{"formula": "unpassivated Ge(111)-2×2 surface with germanium adatoms", "case": "reaction GeCl4(g) → GeCl3* + Cl* (dissociative adsorption; GeCl3 goes to the Ge rest atom and Cl to the Ge adatom) at an adatom and the nearest rest atom (bare Ge and bare Ge), 1.66 nm² slab cell", "xc": "r2SCAN+rVV10", "length of the new Ge-Ge bond in the product [Å]": 2.44, "length of the new Cl-Ge bond in the product [Å]": 2.18}